DFT results

When an extra indium atom in amorphous SiOₓ where x = 1.75 (net charge +1, mean of per-cell minimum-energy sites) is calculated with r2SCAN (remark: this method missed its lab check; the glass is a bond-switching model), the d_NN of In is 2.81 angstrom. When C diffusion along the coincidence-site-lattice interface between Cu(111) and Ti(0001) (surface cell ratio 4:3, misorientation 30°, Ti strain ε1 = -0.6%, ε2 = -0.6%) is calculated with RPBE (remark: the same calculation in r2SCAN missed its lab check; an idealized interface; the defect probably lies lower away from the interface), the sum of migration energy along [-101] and any defect formation energy is 0.33 eV, the sum of migration energy along [1-21] and any defect formation energy is 0.33 eV, the change in diffusion activation energy from bulk to boundary (direction of lowest activation energy) is -0.73 eV and the ΔQ + E_seg for the direction of lowest activation energy, with ΔQ = Q_gb − Q_bulk is -2.88 eV. We ran r²SCAN+rVV10 on polar orthorhombic (Pca21) ZrO2 with Se on 1.56% of the anion sites (stress-free, Zr32O63Se cell, uniform polarization reversal through the tetragonal structure) (remark: this method missed its lab check; the tetragonal structure is distorted; real films switch at far lower fields) and found that its forward-switching intrinsic E_c, from the steepest gradient of the energy–polarization path is 11.3 MV/cm and its E_c (intrinsic, max. path slope, backward) is 12.8 MV/cm. When a Si₂Ge-back-bonded Ge dangling bond near the interface of SiO2 with strain-free Si0.5Ge0.5(001) (1.4 Å into the Si0.5Ge0.5 from interface 1, total charge 0, reaction: Ge-H + H2O → Ge-OH + H2) is calculated with HISS + transition-state theory with a kT/h prefactor (remark: one path at one site in one model; not checked against measurements), the log10 of the forward rate constant (s⁻¹) from the ZPE-corrected barrier at 125 °C is -9.4, the log10 of the forward rate constant (s⁻¹) from the ZPE-corrected barrier at 400 °C is 0.0, the log10 k_r (s⁻¹, ZPE-corrected, T = 125 °C) is -4.3 and the log10 k_r (s⁻¹, ZPE-corrected, T = 400 °C) is 2.9.